Calculated properties

With r2SCAN on r2SCAN+rVV10 geometries, we obtain for a C atom (bonded to 3 H and N; one of 4 alike) of intact adsorbed Hf(NEtMe)4 on hydroxylated monoclinic HfO2(-111), with 2.3 terminal OH, 2.3 bridging OH and 2.3 H2O per nm² (coverage 0.76 per nm²) (remark: at best metastable, as a reacted form is lower; a bond of the surface opens) a C Bader charge (ground state) of 0.38 e, a Bader charge of C with the core hole (hole charge included) of -0.77 e, a Bader electrons gained by the adsorbate upon core-hole creation (overestimates the charge transfer) of 0.09 and a spread of the C 1s initial-state shifts across like atoms (highest minus lowest) of 0.44 eV. Calculations on the removal of one surface atom as CCl2(g) on H-terminated diamond(100)-(2×1), one H per dimer atom, after adsorption of 2.0 HCl per nm² (1.01 nm² surface cell) with rev-vdW-DF2//r2SCAN+rVV10 (remark: not checked against measurements; a rebuilt layer, which a real surface needn't reach; an upper bound) yield a ΔE_removal at the most favorable site found, with any ligands drawn from the surface of 5.97 eV. Calculations on a Mn atom occupying a Hf lattice site (MnHf) in zircon-type HfSiO4 (charge +1, spin 2, about Cs symmetry, nucleus: Hf with 8 O at 2.06 to 2.38 Å, 3.9 Å from the atom with the most spin) with PBEsol on HSE06 geometries (remark: hardly checked against measurements for such a metal; the ground state is unsure; the isotropic part lacks core polarization) yield an isotropic hyperfine coupling constant of ¹⁷⁷Hf of -2.35 MHz and a ¹⁷⁷Hf anisotropic hyperfine parameter b (A∥ = a + 2b) of -0.07 MHz. With optB88-vdW//rev-vdW-DF2, we obtain for Mo(C6H6)(CO)3* on CO-precovered Mo(110), 9.1 CO nm⁻² (surface cell area 1.75 nm²) (remark: the same calculation in rev-vdW-DF2 missed its lab check on clean surfaces; it may split as it lands) an adsorption energy difference from the bare surface (positive if weaker) of 0.39 eV. Calculations on a surface N atom (bonded to 2 H and 2 Si; donating 2 H bonds to O; 1.3 Å below the adsorbate-free surface's top heavy atom) beside intact adsorbed BCl3 on β-Si3N4(0001) with 6.0 OH and 6.0 NH per nm² (coverage 0.67 per nm²) with r2SCAN on r2SCAN+rVV10 geometries (remark: the surface is metastable, as it has a lower form; a bond of the surface opens) yield a N Bader charge (ground state) of -1.82 e and a Bader charge of N with the core hole (hole charge included) of -1.57 e. With PBEsol at r2SCAN's lattice, we obtain for Al on Ge's site next to interstitial H in rutile GeO2 [P42/mnm] (charge 0, C1 symmetry, local vibrational mode: the 2nd highest of 4, a bend or wag of H across its bond to O) a mode frequency (harmonic) of 1236 1/cm. Calculations on Ir(PF3) adsorbed on Si-terminated IrSi(011) (axes b < a < c) precovered with 16.5 Si per nm² (1.57 nm² cell) with optB88-vdW//rev-vdW-DF2 (remark: the same calculation in rev-vdW-DF2 missed its lab check on clean surfaces; the surface itself rearranges; the layer rearranges into a higher form than its reference, and a lower one may exist) yield a formation energy taking Ir(s), HF(g), PH3(g) and H2(g) as the reference states of -4.04 eV and an adsorption energy difference from the bare surface (positive if weaker) of -1.46 eV. With PBEsol ΔSCF on r2SCAN+rVV10 geometries, we obtain for a Cl atom (bonded to W, and to Ir of the surface; Cl-W 2.58 Å, Cl-surface Ir 2.40 Å) of intact adsorbed WOCl4 on Ir(111), with a quarter layer of O in fcc hollows (2×2) (coverage 0.98 per nm²) (remark: its lab check passed, but had no case like this; partly dissociated, with a bond stretched by over 18%; at best metastable, as a reacted form is lower; a bond of the surface opens) a binding energy of the Cl 2p3/2 photoemission line (zero at the Fermi level, calibrated using one measured line) of 198.12 eV. Calculations on the gas-phase abstraction Mo((CH3)3CN)2Cl2 + SiCl3 → Mo((CH3)3CN)2Cl + SiCl4 with ωB97X-D3(BJ) yield a r(Mo–Cl) of the reacting bond in the first reactant of 2.29 angstrom, a MBO of the reacting Mo–Cl bond in reactant 1 of 0.93 and a Hirshfeld atomic charge on molybdenum in reactant 1 of 0.70 e. With RPBE//rev-vdW-DF2, we obtain for SiH2CH3 on Ni-terminated δ-Ni2Si(100) (b < a < c setting) with 2.9 CH2CHCH2 nm⁻² preadsorbed (surface cell area 1.05 nm²) (remark: the same calculation in rev-vdW-DF2 missed its lab check on clean surfaces; the layer rearranges into a higher form than its reference, and a lower one may exist) a reaction energy to form it from the gases CH4, SiH4 and H2 of 0.21 eV and an adsorption energy difference from the bare surface (positive if weaker) of 1.15 eV. Calculations on an isolated Ta atom on a single WS2 layer with rev-vdW-DF2 (remark: the same calculation in r2SCAN+rVV10 missed its lab check on metal adatoms; a closer site of lower spin may have been missed; the adatom is metastable, as it's lower once it enters or rearranges the surface) yield an adatom binding energy relative to the free atom (negative = bound) of -2.244 eV. Calculations on the etch step (*Ge)SiH2Cl + HCl(g) → *GeH + SiH2Cl2(g) (HCl breaking the last Si-Ge back bond) on H-covered Ge(111) with one adatom bound to each topmost Ge (1.25 nm² surface cell) with transition-state theory on HSE06-D3(BJ)//r2SCAN+rVV10 with a CCSD(T) cluster correction (remark: r2SCAN+rVV10 missed its lab check on barriers) yield a log₁₀ of the barrier-crossing rate (s⁻¹ per free site) from the gas phase at 25 °C and 1 Torr of -23.3, a log₁₀ of the barrier-crossing rate (s⁻¹ per free site) from the gas phase at 250 °C and 1 Torr of -12.2, a log₁₀ of the barrier-crossing rate (s⁻¹ per free site) from the gas phase at 600 °C and 1 Torr of -6.2, a log10 of the rate constant in s⁻¹ for reaction from the adsorbed state at 25 °C of -17.2 and a log10 of the rate constant in s⁻¹ for reaction from the adsorbed state at 250 °C of -5.0. With RPBE, we obtain for diffusion of Re along the fcc Rh Σ5 (310)[001] symmetric tilt GB (remark: the same calculation in r2SCAN missed its lab check) an energy difference between substitutional Re and the most stable state of Re there of 0.00 eV, an E(Re_Rh + V_Rh pair) − E(most stable Re state there) of 1.34 eV and an energy of the Re interstitial/interstitialcy relative to the lowest-energy Re configuration there of 1.06 eV. Calculations on Sc-substituted m-phase HfO2 (P21/c) with a Sc cation fraction of 6.25% and a compensating O-vacancy fraction of 1.56% (in-plane lattice fixed to the polar phase's (111) plane at -1% biaxial strain, most stable orientation of this phase, one Hf30Sc2O63 special quasirandom structure) with r2SCAN+rVV10 (remark: not checked against measurements; the monoclinic phase is strongly distorted) yield an energy relative to the polar orthorhombic Pca2_1 film of 27.8 meV per formula unit. With DFT-PBEsol, we obtain for the band of the antisymmetric N-C stretch of CH3 bonded to N (3 modes per cell) at the reacting site after the step Si-H* + Hf(NMe2)4 → Si-Hf(NMe2)3* + HNMe2 on H-terminated Si0.5Ge0.5(100)-(2×1) (one H per dimer atom) (cell area 1.2 nm²) (remark: not checked against measurements; one random arrangement of the alloy; the product may have lower forms; rough, from few k-points) an IR band intensity per simulation cell (sum over both field directions parallel to the surface) of 100 km/mol. With HSE06 (relaxed in HSE06) + transition-state theory with r2SCAN prefactors, we obtain for O vacancy in amorphous In–Ga–Zn–O with a cation ratio In:Ga:Zn of 10:1:1 (177-atom model no. 7) (remark: a learned potential made the glass; not checked against measurements; corrected for the glass's own relaxation) a log10 of the diffusion prefactor in cm²/s (charge +2, 100 to 400 °C) of -2.7. With harmonic transition-state theory on rev-vdW-DF2, we obtain for the reaction cyclo[CH2CH2CH2CH2CH]* → cyclo[CH2CH2CH2CHCH]* + H* on Al/Cu-terminated η2-CuAl(001) (axes b < c < a) (remark: this method missed its lab check on barriers) a log10 k_f(200 °C) in s⁻¹ of 2.2, a log10 k_f(300 °C) in s⁻¹ of 4.1, a log10 k_f(400 °C) in s⁻¹ of 5.5 and a log10 k_b (s⁻¹ per site, unit coverages) at 300 °C of 4.8. With rev-vdW-DF2, we obtain for the band of the O-H stretch of weakly hydrogen-bonded OH bonded to Si (3 modes per cell) at the reacting site before the step La-O-H* + HfCl4 → La-O-HfCl3* + HCl (earlier: LaCp3 binds at O-H and loses Cp as CpH, then H2O replaces the grafted group's Cp with OH, releasing CpH (twice)) on hydroxylated α-cristobalite SiO2(101) (single silanols, 4.9 OH/nm²) (cell area 1.6 nm²) (remark: not checked against measurements; other bonds also changed, which the equation doesn't show) an infrared intensity per cell for polarization perpendicular to the surface of 30 km/mol. Calculations on a Co atom occupying a Si lattice site (CoSi) in sinoite (Si2N2O) (charge +1, spin 3, about C1 symmetry, nucleus: O with 1 Si at 1.63 Å and 1 Co at 1.74 Å, 1.74 Å from the atom with the most spin) with DFT-HSE06 yield an isotropic ¹⁷O HFCC of -15.8 MHz, a ¹⁷O dipolar hyperfine coupling T (A∥ = a_iso + 2T) of -3.86 MHz, an electric quadrupole interaction constant eQV_zz/h of O-17 of 2.63 MHz, an electric field gradient asymmetry parameter of 0.61, a N↑ − N↓ in the atom's Voronoi cell of 0.373 electrons and a s-orbital spin population in the atom's PAW sphere of 0.013 electrons. Calculations on a Ga atom (neighbours O at 1.86, 1.87, 1.88, 2.09 and 2.15 Å; nearest metal Zn at 2.90 Å; 2.61 Å from the defect) at interstitial H (charge +1; as a hydroxyl; nearest metals Ga at 2.4 Å, Zn at 2.6 Å, Zn at 2.6 Å, Ga at 2.6 Å and Zn at 2.7 Å) in amorphous Ga-Zn oxide (Ga:Zn = 1:1) with LAK on r2SCAN geometries (remark: such values missed their lab check; a learned potential made the glass) yield a ⁷¹Ga QCC (C_Q) of 20.4 MHz and a quadrupolar asymmetry parameter η_Q of 0.14. With DFT-r2SCAN, we obtain for an In atom (bonded to 5 O and 1 H; to 6 O without the defect; 1.98 Å from the defect) at an O vacancy holding one H (charge -1; as H on metal; the missing O was bonded to 2 In, 1 Ga and 1 Zn; nearest metals Zn at 1.9 Å, In at 2.3 Å, In at 2.3 Å, Ga at 2.5 Å and In at 3.4 Å) in amorphous In-Ga-Zn-O (In:Ga:Zn = 1:2:1) (remark: not checked against measurements; a learned potential made the glass; it may ionize in a larger cell; metals trap two of the electrons, and in HSE06 such forms are almost never as stable as charge +1; without the cell's charged background, about 0.2 eV higher per unit of positive charge; with the core hole its sign may differ) an initial-state contribution to the In 1s binding energy shift from the average over In atoms in the defect-free film of -0.19 eV and an initial-state In 1s core-level shift (CLS) from the same atom's binding energy in the pristine structure of 0.09 eV. Calculations on splitting of CH3NC(CH3)(O)NCH2* into co-products CH3NC(CH3)O* and CH2N* on the (0001) face of cobalt with RPBE//rev-vdW-DF2 (remark: not checked against measurements) yield a reaction energy with each species adsorbed separately of -1.64 eV. With RPBE-D3(0) on r2SCAN+rVV10 geometries, we obtain for one He atom on free-standing monolayer 1H-MoS2 with a vacancy of one Mo and all its six S neighbours (remark: r2SCAN+rVV10 missed its lab check on the few such cases measured) a physisorption binding energy E_b (negative for a bound state) of -0.033 eV. With PBEsol ΔSCF on r2SCAN+rVV10 geometries, we obtain for a C atom (in a molecule with no bond to the surface; bonded to 2 H, O and C; one of 4 alike) of intact adsorbed Si(OEt)4 on hydroxyl-terminated α-Al2O3(0001) at a bridging OH coverage of 15.3 nm⁻² (adsorbed at a surface density of 0.73 × 10¹⁴ per cm²) (remark: not checked against measurements) a ΔE_B C 1s (ref. C bonded to 2 H, O and C in gaseous TEOS) of -0.89 eV. With r2SCAN+rVV10//rev-vdW-DF2, we obtain for SiH3SiH2* → SiH3* + SiH2* on O-precovered, Si-terminated Mo3Si(110) (5.9 O/nm²) (surface cell area 1.35 nm²) (remark: the same calculation in rev-vdW-DF2 missed its lab check on clean surfaces' barriers; the layer rearranges into a higher form than its reference, and a lower one may exist; an adsorbate has partly split) a barrier height from the adsorbed reactant to the transition state of 0.40 eV. Calculations on Mg at the Cu(001)/TiN(001) coincidence interface (optimal segregation site, A = 0.83 nm² per solute, coincidence lattice of 13:9 surface meshes, azimuthal rotation 33.7°, TiN strained by 1.5% and 1.5%) with DFT-r2SCAN (remark: an idealized interface, with no sites tried inside the TiN) yield a smallest Mg-Cu spacing around the Mg solute of 2.56 angstrom, a Bader charge on the Mg solute atom of 1.60 e and a magnesium solute atomic volume from Voronoi analysis of 14.3 Å^3. Calculations on a B atom occupying a Mg lattice site neighboring a Ga atom occupying a Mg lattice site (BMg–GaMg) in periclase (MgO) (charge +1, spin 1/2, about Cs symmetry, nucleus: O with 1 B at 1.53 Å and 5 Mg at 2.09 to 2.39 Å, 1.53 Å from the atom with the most spin) with r2SCAN on HSE06 geometries (remark: this charge is never the stable one; in a test radical the isotropic part was over 25% off the all-electron value) yield an isotropic ¹⁷O HFCC of -70.4 MHz and a ¹⁷O dipolar hyperfine coupling T (A∥ = a_iso + 2T) of -6.12 MHz. Calculations on a Tc atom occupying a Ti lattice site (TcTi) in rutile (TiO2) (charge -2, spin 3/2, about Cs symmetry, nucleus: Ti with 6 O at 2.00 to 2.03 Å, 3.58 Å from the atom with the most spin) with PBEsol on HSE06 geometries (remark: hardly checked against measurements for such a metal; this charge is never the stable one; the orbital term is left out, and may be large) yield a ⁴⁷Ti anisotropic hyperfine coupling b (A∥ = a + 2b) of 2.14 MHz. With DFT-r2SCAN, we obtain for Cr on Si's site at the Frank partial of interstitial type in Si [Fd-3m] (Burgers vector 1/3⟨111⟩, line along ⟨110⟩, fault plane (111), core structure: 5/7 ring, with every atom fourfold, one defect per 15.4 Å of line) (remark: this method missed its lab check) an E_b to the dislocation (E_b > 0 attractive), E_F − E_VBM = 0.16 eV of 1.45 eV and an E_b to the dislocation (E_b > 0 attractive), E_F − E_VBM = 0.42 eV of 1.45 eV. Calculations on a Ga atom (bonded to 4 O; 2.95 Å from the defect) at an O vacancy (charge +2; the missing O was bonded to 3 In; nearest metals In at 2.4 Å, In at 2.6 Å, In at 2.8 Å, In at 2.8 Å and Ga at 2.9 Å) in amorphous In-Ga oxide (In:Ga = 3:1) with DFT-r2SCAN (remark: not checked against measurements; a learned potential made the glass; without the cell's charged background, about 0.2 eV higher per unit of positive charge; with the core hole its sign may differ) yield an initial-state contribution to the Ga 1s binding energy shift from the average over Ga atoms in the defect-free film of 0.04 eV and an initial-state Ga 1s core-level shift (CLS) from the same atom's binding energy in the pristine structure of -0.01 eV. With optB88-vdW//rev-vdW-DF2, we obtain for SiCl3N(C(CH3)(NCH3))(CH3) adsorbed on NiSi(010) with mixed Ni/Si termination (lattice axes ordered b < a < c) (remark: the same calculation in rev-vdW-DF2 missed its lab check; a lower, chelated state may have been missed) an E_ad (negative = bound) of -1.76 eV and a formation energy w.r.t. CH4(g), NH3(g), SiH4(g), HCl(g) and H2(g) of -0.45 eV. With transition-state theory with Eckart tunneling on CCSD(T)//ωB97X-D3(BJ), we obtain for the gas-phase protolysis RuO(NH2)F3 + NH3 → RuO(NH2)2F2 + HF (remark: the same calculation in ωB97M-V missed its lab check on rates; overstated, as the saddle lies below the reactants; its basis overbinds saddles with such heavy atoms, so the barrier is probably too low) a log10(k_∞/cm³ molecule⁻¹ s⁻¹) at 100 °C of -10.5, a log10(k_∞/cm³ molecule⁻¹ s⁻¹) at 200 °C of -11.2, a log10(k_∞/cm³ molecule⁻¹ s⁻¹) at 300 °C of -11.7 and a log10(k_∞/cm³ molecule⁻¹ s⁻¹) at 400 °C of -12.0.